Calculated properties

formula & system & theory & remark & result \\
\hline
Ga₂O₃ with an amorphous structure & O atom (bonded to 3 Ga; 3.07 Å from the defect) at interstitial H (charge -1; as H on metal; nearest metals Ga at 1.5 Å, Ga at 2.6 Å, Ga at 3.4 Å, Ga at 3.4 Å and Ga at 3.5 Å) & DFT-r2SCAN & such values missed their lab check; a learned potential made the glass; usually not the lowest form at this charge & quadrupole coupling C_Q of ¹⁷O 6.12 MHz; field-gradient asymmetry η 0.29 \\
Ga-Zn-O in the amorphous phase (Ga:Zn at. ratio 1:5) & O atom (bonded to 4 Zn; 3.57 Å from the defect) at an O vacancy (charge +2; the missing O was bonded to 1 Ga and 3 Zn; nearest metals Zn at 2.3 Å, Zn at 2.4 Å, Zn at 2.5 Å, Ga at 3.1 Å and Zn at 3.4 Å) & LAK on r²SCAN geometries & such values missed their lab check; a learned potential made the glass; includes a lasting rearrangement of the glass & quadrupole coupling C_Q of ¹⁷O 1.47 MHz \\